Within HSE06 on r²SCAN+rVV10 geometries, a free-standing (001) film of 6 cation layers cut from monoclinic (P21/c) HfO2 (with 1 H2O taken up on each face per 26 Å² cell) (remark: not checked against measurements; sensitive to the arrangement of H) is found to have a magnitude of the vacuum-level step across the film of 0.00 eV and a change in ionization potential relative to the bare film (from the bulk VBM, averaged over both surfaces) of -0.66 eV.